Experiment gives Si (Fd-3m) a defect level above the valence band of 0.26 eV (for Ti, acceptor) and a defect level below the conduction band of 0.09 eV (single crystal, for Ti, acceptor, -/0, DLTS). Calculations on Ti on Si's site in diamond cubic Si (Fd-3m) (net spin 0 μB at charge 0 and 1 μB at charge -1) with HSE06 hybrid DFT yield an acceptor ionization energy (0/1-) of 0.95 eV and a (0/1-) acceptor level below the conduction band of 0.19 eV.